TaNbTc2, (110) film, about 9 Å thick, with Zr for the outermost Ta; PBE; mean distance to the nearest neighbour 2.681 Å; height between the outermost atoms 7.068 Å; distance from a replaced site to the nearest atom of the rest of the film 2.804 Å